DFT results

Compound & Space group & System & Functional & Remark & Result \\
\hline
3C-SiC & F$\bar{4}$3m & point defect Cu$_{\mathrm{Si}}$, 3C polytype, charge 0, spin 3/2, about Td symmetry, nucleus: Si with 4 C at 1.88 to 1.89 Å, 6.17 Å from the atom with the most spin, mean of 12 alike & PBEsol on HSE06 geometries & - & net spin on the atom (in its Voronoi cell) 0.004 electrons \\
wurtzite GaN & P63mc & B on Ga's site next to Cd on Ga's site, charge 0, spin 1/2, about C1 symmetry, nucleus: Cd with 4 N at 2.14 to 2.35 Å, part of the defect, 2.35 Å from the atom with the most spin & HSE06 & - & net spin on the atom (in its Voronoi cell) 0.038 electrons; net s spin on the atom (in its PAW sphere) -0.014 electrons; net p spin on the atom (in its PAW sphere) 0.022 electrons; net d spin on the atom (in its PAW sphere) 0.032 electrons; net f spin on the atom (in its PAW sphere) 0.002 electrons \\
C & Fd-3m & Al on C's site next to N on C's site, charge +1, spin 1/2, about Cs symmetry, nucleus: C with 4 C at 1.50 to 1.56 Å, 1.5 Å from the atom with the most spin, mean of 2 alike & r2SCAN on HSE06 geometries & probably depends on the cell's size & net spin on the atom (in its Voronoi cell) 0.008 electrons \\
ZrHfO$_{4}$ & Pc & point defect Pt$_{\mathrm{Hf}}$, polar orthorhombic phase, Hf and Zr in alternate (001) planes, charge -1, spin 1/2, about C1 symmetry, nucleus: Hf with 7 O at 2.06 to 2.25 Å, 3.57 Å from the atom with the most spin & HSE06 & - & net spin on the atom (in its Voronoi cell) 0.000 electrons \\
zinc-blende SiGe & - & point defect Co$_{\mathrm{Si}}$, an ordered alloy, charge -1, spin 1, about Cs symmetry, nucleus: Ge with 3 Si at 2.39 to 2.41 Å and 1 Co at 2.41 Å, 2.41 Å from the atom with the most spin & HSE06 & - & net spin on the atom (in its Voronoi cell) -0.185 electrons; net s spin on the atom (in its PAW sphere) -0.015 electrons; net p spin on the atom (in its PAW sphere) -0.125 electrons; net d spin on the atom (in its PAW sphere) 0.004 electrons \\
diamond-cubic Ge & Fd-3m & S on Ge's site next to interstitial O, at the measured lattice, charge +1, spin 1/2, about C1 symmetry, nucleus: Ge with 4 Ge at 2.44 to 2.45 Å, 3.94 Å from the atom with the most spin & r2SCAN on HSE06 geometries & - & net spin on the atom (in its Voronoi cell) 0.029 electrons \\
sapphire (Al$_{2}$O$_{3}$) & - & point defect Ta$_{\mathrm{i}}$, charge 0, spin 1/2, about C1 symmetry, nucleus: Ta with 6 O at 2.16 to 2.22 Å and 2 Al at 2.31 Å, part of the defect and with the most spin & PBEsol on HSE06 geometries & - & net spin on the atom (in its Voronoi cell) 0.634 electrons \\
α-quartz GeO$_{2}$ & P3$_{1}$21 & point defect Ti$_{\mathrm{Ge}}$, charge +1, spin 1/2, about C1 symmetry, nucleus: Ti with 4 O at 1.76 to 1.99 Å, part of the defect, 1.99 Å from the atom with the most spin & DD-PBE0 on HSE06 geometries & a lower, rearranged state exists & net spin on the atom (in its Voronoi cell) -0.036 electrons \\
A-La$_{2}$O$_{3}$ & - & (F$_{\mathrm{O}}$ + Zr$_{\mathrm{La}}$) complex, charge +1, spin 1/2, on the O site with 6 La at a mean 2.73 Å, about C1 symmetry, nucleus: La with 7 O at 2.37 to 2.97 Å, 3.57 Å from the atom with the most spin & DD-PBE0 on HSE06 geometries & - & net spin on the atom (in its Voronoi cell) 0.068 electrons \\
MgO & Fm-3m & B on Mg's site next to Sc on Mg's site, charge +1, spin 1/2, about Cs symmetry, nucleus: Sc with 6 O at 2.04 to 2.19 Å, part of the defect, 3.45 Å from the atom with the most spin & r2SCAN on HSE06 geometries & - & net spin on the atom (in its Voronoi cell) -0.002 electrons \\
β-Si$_{3}$N$_{4}$ & P6$_{3}$/m & point defect Nb$_{\mathrm{Si}}$, charge -1, spin 1, about Cs symmetry, nucleus: Si with 4 N at 1.67 to 1.76 Å, 3.02 Å from the atom with the most spin, mean of 2 alike & PBEsol on HSE06 geometries & - & net spin on the atom (in its Voronoi cell) 0.042 electrons \\
alpha-quartz SiO2 & P3221 & S on O's site next to interstitial H, charge 0, spin 1/2, about C1 symmetry, nucleus: Si with 3 O at 1.60 to 1.61 Å and 1 S at 2.08 Å, 2.91 Å from the atom with the most spin & r2SCAN on HSE06 geometries & this charge is never the stable one & net spin on the atom (in its Voronoi cell) 0.009 electrons \\
monoclinic HfO$_{2}$ & P2$_{1}$/c & (Nb$_{\mathrm{Hf}}$ + Y$_{\mathrm{Hf}}$) complex, charge +1, spin 1/2, about C1 symmetry, nucleus: Hf with 7 O at 2.03 to 2.29 Å, 2.14 Å from the atom with the most spin & DD-PBE0 on HSE06 geometries & - & net spin on the atom (in its Voronoi cell) -0.014 electrons \\
Si$_{2}$N$_{2}$O & Cmc2$_{1}$ & point defect Mn$_{\mathrm{Si}}$, charge -2, spin 5/2, about C1 symmetry, nucleus: Si with 1 O at 1.64 Å and 3 N at 1.64 to 1.75 Å, 3.21 Å from the atom with the most spin & r2SCAN on HSE06 geometries & - & net spin on the atom (in its Voronoi cell) 0.014 electrons \\
hafnon (HfSiO$_{4}$) & - & (Al$_{\mathrm{Si}}$ + Si$_{\mathrm{Hf}}$) complex, charge -2, spin 1/2, about C1 symmetry, nucleus: Hf with 8 O at 2.07 to 2.25 Å, 3.15 Å from the atom with the most spin & PBEsol on HSE06 geometries & - & net spin on the atom (in its Voronoi cell) 0.003 electrons \\
rutile SnO$_{2}$ & - & point defect Pt$_{\mathrm{Sn}}$, charge +1, spin 1/2, about D2h symmetry, nucleus: Sn with 6 O at 2.06 to 2.11 Å, 3.73 Å from the atom with the most spin, mean of 4 alike & PBEsol on HSE06 geometries & - & net spin on the atom (in its Voronoi cell) 0.000 electrons \\
diamond cubic Si & Fd-3m & Ga on Si's site next to S on Si's site, charge 0, spin 1/2, about C3v symmetry, nucleus: Si with 4 Si at 2.35 to 2.37 Å, 3.78 Å from the atom with the most spin, mean of 6 alike & r2SCAN on HSE06 geometries & probably depends on the cell's size & net spin on the atom (in its Voronoi cell) 0.013 electrons \\
wurtzite AlN & P63mc & Ga on Al's site next to interstitial H, charge 0, spin 1/2, about Cs symmetry, nucleus: Ga with 4 N at 1.94 to 1.95 Å, part of the defect, 2.46 Å from the atom with the most spin & r2SCAN on HSE06 geometries & this charge is never the stable one & net spin on the atom (in its Voronoi cell) 0.000 electrons \\
GaAs & - & point defect Pd$_{\mathrm{Ga}}$, charge -1, spin 1, about C3v symmetry, nucleus: Pd with 4 As at 2.44 to 2.46 Å, part of the defect and with the most spin & PBEsol on HSE06 geometries & the ground state is unsure; sensitive to the k-mesh & net spin on the atom (in its Voronoi cell) 0.563 electrons \\
bixbyite Y$_{2}$O$_{3}$ & - & point defect Zn$_{\mathrm{Y}}$, charge -2, spin 1/2, on the Y site with 6 O at a mean 2.28 Å, about C1 symmetry, nucleus: Y with 6 O at 2.25 to 2.36 Å, 3.15 Å from the atom with the most spin & DD-PBE0 on HSE06 geometries & this charge is never the stable one & net spin on the atom (in its Voronoi cell) 0.075 electrons \\
beta-Ga2O3 & C2/m & Fe on Ga's site next to S on O's site, charge 0, spin 5/2, on the O site with 3 Ga at a mean 1.91 Å and the Ga site with 6 O at a mean 2.00 Å, about C1 symmetry, nucleus: Fe with 5 O at 1.94 to 2.15 Å and 1 S at 2.31 Å, part of the defect and with the most spin & PBEsol on HSE06 geometries & - & net spin on the atom (in its Voronoi cell) 3.980 electrons \\